Computed values

Within r2SCAN meta-GGA, a Zn atom (neighbours O at 1.97, 1.97, 2.07 and 2.14 Å; H at 1.70 Å; nearest metal Zn at 2.87 Å; 1.7 Å from the defect) at interstitial H (charge 0; as H on metal; nearest metals Zn at 1.7 Å, Zn at 1.8 Å, Ga at 2.9 Å, Zn at 3.4 Å and Zn at 3.5 Å) in a-InGaZnO4 (cooling rate 3 K/ps) (remark: a learned potential made the glass; this form is never the stable one in HSE06) is found to have an integrated s spin density within the atom's PAW sphere of -0.009 electrons, an atomic p spin population (PAW sphere) of 0.012 electrons and a nd↑ − nd↓ in the atom's PAW sphere of 0.075 electrons. the Σ3 (110) twist grain boundary in CsCl-type NiAl was studied in DFT (PBEsol) (remark: not checked against measurements), where its GB energy equals 0.509 J/m2. the gas-phase reaction Mo(CO)5(thf) → Mo(CO)5 + THF (thf: tetrahydrofuran) was studied in ωB97M-V//PBE0-D3(BJ) (remark: this method missed its lab check), where its bond dissociation enthalpy (BDE) at 298 K equals 102.5 kJ mol⁻¹, its Gibbs free energy of reaction at 298 K and 1 bar equals 54 kJ mol⁻¹, its Gibbs free energy of reaction at 500 K and 1 bar equals 19 kJ mol⁻¹ and its Gibbs free energy of reaction at 700 K and 1 bar equals -16 kJ mol⁻¹. Within r2SCAN meta-GGA, Nb at the coincidence-site interface formed by Mo(110) and wurtzite-type AlN(000-1) with N termination (interfacial solute density of one atom per 0.84 nm², 6:5 surface cells in coincidence at 19.5°, AlN side strained by 1.4% and -0.6%) (remark: this method missed its lab check; an idealized interface, with no sites tried inside the AlN; includes a transfer of charge that parted faces wouldn't have) is found to have a Rice-Wang strengthening energy per solute atom (positive = strengthening, negative = embrittling), solute remaining on the AlN surface of -3.06 eV and a change in Griffith work of interfacial separation due to the solute, per unit area, solute on the AlN free surface after cleavage of -0.58 J/m2. pristine a-HfO2 after substitution of S for 0.8 O/nm² (surface unit cell of 1.20 nm²) was studied in r2SCAN+rVV10 (remark: from a provisional projection; one patch of a glass that a learned potential made), where its avg. ICOHP (Hf–O back bonds, intact), before modification, surface Hf binding 1 added S equals -4.80 eV and its final-state average ICOHP of the unbroken back bonds to O of surface Hf atoms having 1 added S neighbors equals -4.84 eV. Within r2SCAN+rVV10, H2Se adsorbed on Si0.5Ge0.5(100)-(2×1), with one H on each dimer atom (coverage 0.82 per nm², intact) (remark: one random arrangement of the alloy) is found to have a net Bader charge of the adsorbate of 0.00 e and a shift in the local vacuum level above the surface upon adsorption of -0.04 eV. gaseous Ta(OH) (name: hydroxotantalum) was studied in B2GP-PLYP-D3(BJ)//ωB97X-D3(BJ) (remark: not checked against measurements; spin-contaminated), where its vertical IE equals 6.81 eV, its VEA equals 0.30 eV, its AEA equals 0.44 eV and its vertical photodetachment energy of the anion equals 0.41 eV. Within PBE0-D3(BJ) on r2SCAN+rVV10 geometries, the reaction Ti-O + HF → Ti-F + H-O of one molecule with one Ti-O bond in glassy TiO2 (one bond selected for low ETS, r = 1.88 Å, CN(attacked Ti) = 6 O, CN(leaving O) = 3 Ti, θ(Ti–O–Ti) = 94° and 131° relative to the bond) (remark: a learned potential made the glass) is found to have a calculated zone-center band gap of the bare supercell before adding the molecule of 4.97 eV and a calculated band gap Eg of the simulation cell (Γ point, pre-reactive complex) of 4.99 eV. Within DFT (PBEsol), polar Pca2₁ ZrO2 containing Er on 6.25% of cation sites together with compensating O-site vacancies on 1.56% of O sites (zero stress, single Zr30Er2O63 SQS, single domain, axis 1 ∥ long axis, axis 3 ∥ P (fluorite reference)) (remark: not checked against measurements) is found to have a 33 component of the piezoelectric strain tensor d of -2.3 pm/V, a 31 component of the piezoelectric strain tensor d of -1.1 pm/V, a 32 component of the piezoelectric strain tensor d of -3.3 pm/V, a 15 component of the piezoelectric strain tensor d of -2.4 pm/V, a 24 component of the piezoelectric strain tensor d of 9.9 pm/V and a piezoelectric strain coefficient d33,f of a laterally clamped film, along c of -3.85 pm/V. As on C's site at the antiphase boundary on (110) in SiC (F-43m) (after sliding sideways from the ideal structure, charge +1) was studied in r2SCAN meta-GGA (remark: not checked against measurements; the reference site may not be converged), where its segregation energy at the site closest to the fault plane (negative = bound) equals -1.490 eV. Within r2SCAN+rVV10, tBuOH adsorbed on α-cristobalite SiO2(101) with 2.4 OSiMe3 and 2.4 OH per nm² (coverage 0.61 per nm², intact) (remark: distant slab atoms move, so it may depend on the cell's size; one of several forms of this termination) is found to have a distortion energy of the surface on adsorption of 0.26 eV, a distortion energy of the adsorbate, E_dist,ads of 0.02 eV, a ΔE_int of the deformed adsorbate and slab of -0.96 eV and an E_ads,nl (nonlocal dispersion part of the adsorption energy) of -0.46 eV. Interstitial Li in wurtzite AlN (P63mc) (with the pure elements as reservoirs) was studied in HSE06 hybrid DFT (remark: a lower state may be missing; not checked against measurements), where its formation energy with the Fermi level at midgap equals 1.33 eV, its favored charge state for the Fermi level at the gap center equals 1 e and its E_form at the VBM (q = +1) equals -1.47 eV. the fluorinated (-111) surface of monoclinic ZrO2 with 18.0 F atoms per nm² was studied in PBEsol ΔSCF on r2SCAN+rVV10 geometries (remark: its lab check passed, but had no case like this; the surface is metastable, as it has a lower form; its calibration, in a metal, may not carry over), where its Zr 3d5/2 core-electron binding energy (CEBE) in the slab interior at ~5 Å depth, referred to vacuum and anchored to one measured line equals 188.50 eV. Ru on Li's site in ferroelectric LiNbO3 (R3c) was studied in r2SCAN with HSE06 band edges (remark: a charge may not be stable; a further charge may be stable), where its lowest stable defect charge state equals -1 e. Within PBE0-D3(BJ)/SMD//B3LYP-D4, the aqueous cleavage of the Si-O bond of Si(OPO(OH)2)(OSiH3)2-OSiH3 (a cluster model of SiO2) by HF with H3O⁺ (3 additional explicit water molecules, 1 M preassociated etchant, associative pathway) (remark: this method missed its lab check) is found to have a Gibbs free energy change from the separated reactants to the product complex at 25 °C of -9.4 kJ mol⁻¹. Within HISS, a single O2 molecule in an interstitial position in amorphous 1:2 In-Ga oxide (at the edge of a void, where it stays an S = 1 O2 molecule at net charge 0, neither O attached to a metal atom) (remark: a learned potential made the glass; not checked against measurements, and a related check on crystals missed; one site in one model) is found to have a (0/2-) defect level below the bottom of the conduction band of 1.35 eV, a (0/-) defect level below the bottom of the conduction band of 1.48 eV and a (-/2-) defect level below the bottom of the conduction band of 1.22 eV. C-site B (B_C) in rock-salt tantalum(IV) carbide (Fm-3m) was studied in r2SCAN meta-GGA (remark: not checked against measurements), where its Ω_rel equals 1.8 Å3, its slope of the defect formation energy versus biaxial strain in the (001) plane (tensile positive) equals -61 meV/% and its dE_f/dε (uniaxial stress ∥ [100], tensile ε > 0) equals -26 meV/%. Within rev-vdW-DF2, a 5-layer stack of InSe in AbbA BccB AbbA BccB AbbA stacking (sites labeled bottom to top, uppercase for anions and lowercase for cations) (remark: not checked against measurements) is found to have a unit-cell parameter frozen at the single-layer value of 4.035 Å, an interlayer binding energy per unit area per interface of 15.87 meV/Å², an electrostatic potential difference (vacuum above minus vacuum below) of 0.0 mV and a vertical electric polarisation P_2D (upwards taken as positive) of 0.000 pC/m. the reaction CH2OH* → CHOH* + H* on N/Ti-terminated TiN(100) was studied in RPBE//rev-vdW-DF2, where its activation energy from the adsorbed reactant equals 1.85 eV. the gas-phase dissociation HfCl2(OtBu)⁺ → HfCl(OtBu)⁺ + Cl was studied in ωB97M-V//ωB97X-D3(BJ) (remark: not checked against measurements), where its D(0 K) equals 4.89 eV. Within unimolecular rate theory on PBE0-D3(BJ), gaseous CH3CHCHCCH (10 Pa in N2 carrier gas at 100 Pa) (remark: the same calculation in ωB97M-V missed its lab check on main-group rates; faster routes may be missing) is found to have a log10 of the upper-bound overall first-order rate of one-step unimolecular decomposition in s⁻¹ at 100 °C of -29.6, a log10 of the upper-bound overall first-order rate of one-step unimolecular decomposition in s⁻¹ at 200 °C of -19.8, a log10 of the upper-bound overall first-order rate of one-step unimolecular decomposition in s⁻¹ at 300 °C of -13.4, a log10 of the upper-bound overall first-order rate of one-step unimolecular decomposition in s⁻¹ at 400 °C of -8.9 and a lower bound on decomposition temperature T_dec, defined by a total one-step unimolecular rate of 0.01 s⁻¹ of 645 °C. Within rev-vdW-DF2, a SiH4 surface species on the mixed Ni–Si termination of NiSi(111) with cyclopentadienyl (Cp) preadsorbed at an areal density of 1.9 nm⁻² (1.54 nm² surface supercell) (remark: this method missed its lab check on clean surfaces) is found to have an E_ads (negative if bound) of -0.27 eV. Within HSE06 hybrid DFT, tetragonal zirconium trialuminide (D0_23 structure) (remark: not checked against measurements) is found to have a Sharvin conductance per unit area through the (001) plane of 0.286 ×10¹⁵ S/m², a Sharvin conductance per unit area through the (100) plane of 0.428 ×10¹⁵ S/m², a Sharvin conductance per unit area through the (110) plane of 0.427 ×10¹⁵ S/m², a Sharvin conductance per unit area through the (101) plane of 0.426 ×10¹⁵ S/m², a Sharvin conductance per unit area through the (111) plane of 0.424 ×10¹⁵ S/m² and a mean ballistic G/A, averaged over all planes of 0.386 ×10¹⁵ S/m². Within r2SCAN+rVV10, a free-standing (111) film of 3 cation layers cut from polar orthorhombic (Pca21) Hf0.5Zr0.5O2 (polar axis c, Hf and Zr in alternate planes, with 4 × (O replaced by 2 F) on each face per 45 Å² cell) (remark: not checked against measurements; includes the effect of the field from its faces' net charge; it may have no barrier to the lower form; only metastable) is found to have a half the slab's total excess 2D stress along the 7.14 Å lattice vector (tensile positive) of -2.27 N/m, an excess stress per surface transverse to the 7.14 Å cell edge (positive values tensile) of -1.30 N/m and a magnitude of the excess shear stress per face along the 7.14 Å cell edge of 0.96 N/m.